DFT results

According to SevenNet-l3i5 (machine-learned potential), VMo2S4 (C2/m) (+2.4% [001] uniaxial strain) has a strain energy of 3.694 meV/atom and a uniaxial tensile stress (negative in compression) of 3.054 GPa.
According to GGA-PBEsol, NpSi2 (neptunium disilicide) (C2/c) (biaxially strained by +4.5% in the (001) plane, cell otherwise fixed) (remark: doubtful) has a strain energy of 53.81 meV/atom.
According to BEEF-vdW, UPt2Sn (P63/mmc) ((0001) plane strained biaxially by +2.4%) (remark: doubtful) has a strain energy of 8.171 meV/atom and an average in-plane stress (σ_xx + σ_yy)/2 (tensile > 0) of 2.538 GPa.
According to r2SCAN+D3(BJ), CS2 (P42/mnm) (+0.75% biaxial strain in the (001) plane) has a strain energy of 0.040 meV/atom and an average in-plane stress (σ_xx + σ_yy)/2 (tensile > 0) of 0.038 GPa.
At the PET-OMat-S (machine-learned potential) level, SrNiRuGe2 (I-4m2) (biaxially strained by +1.6% in the (100) plane, cell otherwise fixed) shows a strain energy of 4.956 meV/atom and an average in-plane stress (σ_xx + σ_yy)/2 (tensile > 0) of 2.489 GPa.
According to r2SCAN+D3(BJ), C7H11NO5 (P-1) (uniaxial ε_[010] = +2%, ε_⊥ = 0) has a strain energy of 0.234 meV/atom and a uniaxial tensile stress (negative in compression) of 0.431 GPa.
According to GFN1-xTB (tight binding), GaAl7P2As6 (Pm) (-1% biaxial strain in the (100) plane) has a strain energy of 1.439 meV/atom and an average in-plane stress (σ_xx + σ_yy)/2 (tensile > 0) of -1.077 GPa.
According to GGA-PBEsol, ordered Ta1.5Nb0.5O5 (Cm) ((001) plane strained biaxially by +0.8%) has a strain energy of 2.632 meV/atom and an average in-plane stress (σ_xx + σ_yy)/2 (tensile > 0) of 3.998 GPa.
According to r²SCAN, MgHg7S4Se4 (P3m1) (+2.4% biaxial strain in the (11-20) plane, other dimensions held) has a strain energy of 10.83 meV/atom and an average in-plane stress (σ_xx + σ_yy)/2 (tensile > 0) of 2.557 GPa.
According to rigid-ion Morse (force field), calcium ferrite-type CaAl2O4 (Pnma) ((001) plane strained biaxially by -3%) has a strain energy of 21.29 meV/atom and an average in-plane stress (σ_xx + σ_yy)/2 (tensile > 0) of -12.69 GPa.
At the rigid-ion Morse (force field) level, Sr2Sc2O5 (P4/mmm) ((100) plane strained biaxially by -2.25%) shows a strain energy of 8.029 meV/atom and an average in-plane stress (σ_xx + σ_yy)/2 (tensile > 0) of -4.184 GPa.
According to PET-MAD-S 1.6 (machine-learned potential), Zr4Co3NiSi4 (Pm) (shear strain of +2.25% between the [010] and [001] directions) has a strain energy of 2.391 meV/atom and a shear stress τ of 2.330 GPa.
According to SevenNet-l3i5 (machine-learned potential), K2TaCl6 (potassium hexachlorotantalate(IV)) (Fm-3m) ((110) plane strained biaxially by +0.5%) has a strain energy of 0.083 meV/atom and an average in-plane stress (σ_xx + σ_yy)/2 (tensile > 0) of 0.091 GPa.
At the MACE-MPA-0 (machine-learned potential) level, MnFeGe2 (P4/mmm) (biaxially strained by -2.25% in the (100) plane, cell otherwise fixed) shows a strain energy of 12.55 meV/atom and an average in-plane stress (σ_xx + σ_yy)/2 (tensile > 0) of -8.666 GPa.
At the vdW-DF level, Cs3NbO4 (Imm2) ((001) plane strained biaxially by +0.75%) shows a strain energy of 0.413 meV/atom and an average in-plane stress (σ_xx + σ_yy)/2 (tensile > 0) of 0.307 GPa.
According to PET-MAD-S 1.6 (machine-learned potential), NbAu2 (P6/mmm) ((11-20) plane strained biaxially by -1.5%) has a strain energy of 7.062 meV/atom and an average in-plane stress (σ_xx + σ_yy)/2 (tensile > 0) of -4.460 GPa.